Calculations on a 3-atom In cluster on Mo(110) (lowest flat-lying form) with r2SCAN+rVV10 yield a minimum In–In distance within the cluster of 3.02 Å, a distance to the nearest surface Mo atom of 2.78 Å, a Bader charge transfer from the cluster to the support (positive when the cluster loses electrons) of -0.07 e, a net Hirshfeld spin moment of the cluster of 0.0 μ_B and an adhesion energy of the cluster to the support, without cluster relaxation energy (positive = attractive) of 7.41 eV.

Calculations on the GaN(10-10)-supported In_2 cluster (bare support) (lowest flat-lying form) with r2SCAN+rVV10 yield a minimum In–In distance within the cluster of 2.90 Å, a distance to the nearest surface N atom of 2.34 Å, a Bader charge transfer from the cluster to the support (positive when the cluster loses electrons) of 0.73 e, a net Hirshfeld spin moment of the cluster of 0.0 μ_B and an adhesion energy of the cluster to the support, without cluster relaxation energy (positive = attractive) of 3.41 eV.

With r2SCAN+rVV10, we obtain for In_2 on 2D hexagonal BN (monolayer) (lowest flat-lying form) a minimum In–In distance within the cluster of 3.00 Å, a distance to the nearest surface N atom of 3.09 Å, a Bader charge transfer from the cluster to the support (positive when the cluster loses electrons) of 0.07 e, a net Hirshfeld spin moment of the cluster of 1.8 μ_B and an adhesion energy of the cluster to the support, without cluster relaxation energy (positive = attractive) of 0.57 eV.

With r2SCAN+rVV10, we obtain for a 2-atom In cluster on bare NiSi(010), in the setting Pnma, whose b is the shortest axis (lowest flat-lying form) (remark: the thin slab distorts; the surface is metastable, as it has a lower form) a minimum In–In distance within the cluster of 3.38 Å, a distance to the nearest surface Ni atom of 2.58 Å, a Bader charge transfer from the cluster to the support (positive when the cluster loses electrons) of 0.77 e, a net Hirshfeld spin moment of the cluster of 0.0 μ_B and an adhesion energy of the cluster to the support, without cluster relaxation energy (positive = attractive) of 5.49 eV.

Calculations on the clean α-Al2O3(0001) surface with an adsorbed In_6 cluster (lowest heaped or upright form) with r2SCAN+rVV10 yield a minimum In–In distance within the cluster of 2.81 Å, a distance to the nearest surface O atom of 2.23 Å, a Bader charge transfer from the cluster to the support (positive when the cluster loses electrons) of 0.60 e, a net Hirshfeld spin moment of the cluster of 0.0 μ_B and an adhesion energy of the cluster to the support, without cluster relaxation energy (positive = attractive) of 5.20 eV.

Calculations on the ZrN(100)-supported In_6 cluster (bare support) (lowest heaped or upright form) with r2SCAN+rVV10 (remark: the program warned about an electronic state) yield a minimum In–In distance within the cluster of 2.90 Å, a distance to the nearest surface N atom of 2.39 Å, a Bader charge transfer from the cluster to the support (positive when the cluster loses electrons) of -0.95 e, a net Hirshfeld spin moment of the cluster of 0.0 μ_B and an adhesion energy of the cluster to the support, without cluster relaxation energy (positive = attractive) of 8.57 eV.

With r2SCAN+rVV10, we obtain for the TiN(100)-supported In_5 cluster (bare support) (lowest heaped or upright form) a minimum In–In distance within the cluster of 3.01 Å, a distance to the nearest surface N atom of 2.39 Å, a Bader charge transfer from the cluster to the support (positive when the cluster loses electrons) of -0.08 e, a net Hirshfeld spin moment of the cluster of 0.0 μ_B and an adhesion energy of the cluster to the support, without cluster relaxation energy (positive = attractive) of 5.38 eV.

With r2SCAN+rVV10, we obtain for the AlN(10-10)-supported In_2 cluster (bare support) (lowest heaped or upright form) a minimum In–In distance within the cluster of 3.06 Å, a distance to the nearest surface N atom of 2.29 Å, a Bader charge transfer from the cluster to the support (positive when the cluster loses electrons) of 0.14 e, a net Hirshfeld spin moment of the cluster of 0.0 μ_B and an adhesion energy of the cluster to the support, without cluster relaxation energy (positive = attractive) of 2.12 eV.

Calculations on In_6/α-cristobalite SiO2(101), F coverage 4.9 per nm² (lowest heaped or upright form) with r2SCAN+rVV10 yield a minimum In–In distance within the cluster of 2.86 Å, a distance to the nearest surface F atom of 3.45 Å, a Bader charge transfer from the cluster to the support (positive when the cluster loses electrons) of 0.15 e, a net Hirshfeld spin moment of the cluster of 0.2 μ_B and an adhesion energy of the cluster to the support, without cluster relaxation energy (positive = attractive) of 0.48 eV.

With r2SCAN+rVV10, we obtain for a 4-atom In cluster on bare MgO(100) (lowest flat-lying form) a minimum In–In distance within the cluster of 2.97 Å, a distance to the nearest surface O atom of 2.48 Å, a Bader charge transfer from the cluster to the support (positive when the cluster loses electrons) of -0.19 e, a net Hirshfeld spin moment of the cluster of 0.0 μ_B and an adhesion energy of the cluster to the support, without cluster relaxation energy (positive = attractive) of 2.76 eV.

Calculations on In5 cluster on Ta(110) (lowest flat-lying form) with r2SCAN+rVV10 yield a minimum In–In distance within the cluster of 2.93 Å, a distance to the nearest surface Ta atom of 2.91 Å, a Bader charge transfer from the cluster to the support (positive when the cluster loses electrons) of -0.84 e, a net Hirshfeld spin moment of the cluster of 0.0 μ_B and an adhesion energy of the cluster to the support, without cluster relaxation energy (positive = attractive) of 10.27 eV.

With r2SCAN+rVV10, we obtain for In5 cluster on W(110) (lowest heaped or upright form) a minimum In–In distance within the cluster of 2.90 Å, a distance to the nearest surface W atom of 2.70 Å, a Bader charge transfer from the cluster to the support (positive when the cluster loses electrons) of 0.17 e, a net Hirshfeld spin moment of the cluster of 0.0 μ_B and an adhesion energy of the cluster to the support, without cluster relaxation energy (positive = attractive) of 10.18 eV.

With r2SCAN+rVV10, we obtain for In_n (n = 3) on O-precovered Ru(0001) (¼ ML O in hcp hollows, 2×2 periodicity) (lowest heaped or upright form) (remark: the slab's magnetism may be an artefact; the heaped form may be barely stable, or a saddle) a minimum In–In distance within the cluster of 3.02 Å, a distance to the nearest surface Ru atom of 2.70 Å, a Bader charge transfer from the cluster to the support (positive when the cluster loses electrons) of 1.00 e, a net Hirshfeld spin moment of the cluster of 0.0 μ_B and an adhesion energy of the cluster to the support, without cluster relaxation energy (positive = attractive) of 5.34 eV.

Calculations on a supported In_4 cluster on a graphene sheet (lowest flat-lying form) with r2SCAN+rVV10 yield a minimum In–In distance within the cluster of 3.00 Å, a distance to the nearest surface C atom of 3.09 Å, a Bader charge transfer from the cluster to the support (positive when the cluster loses electrons) of 0.53 e, a net Hirshfeld spin moment of the cluster of 0.4 μ_B and an adhesion energy of the cluster to the support, without cluster relaxation energy (positive = attractive) of 0.77 eV.

With r2SCAN+rVV10, we obtain for a 4-atom In cluster on a free monolayer of MoS2, with one top S in 16 missing (lowest flat-lying form) (remark: the flat form isn't level) a minimum In–In distance within the cluster of 3.02 Å, a distance to the nearest surface Mo atom of 2.84 Å, a Bader charge transfer from the cluster to the support (positive when the cluster loses electrons) of 1.43 e, a net Hirshfeld spin moment of the cluster of 0.0 μ_B and an adhesion energy of the cluster to the support, without cluster relaxation energy (positive = attractive) of 4.99 eV.

Calculations on a 3-atom In cluster on Al(111) (lowest flat-lying form) with r2SCAN+rVV10 yield a minimum In–In distance within the cluster of 3.14 Å, a distance to the nearest surface Al atom of 2.84 Å, a net Hirshfeld spin moment of the cluster of 0.0 μ_B and an adhesion energy of the cluster to the support, without cluster relaxation energy (positive = attractive) of 4.73 eV.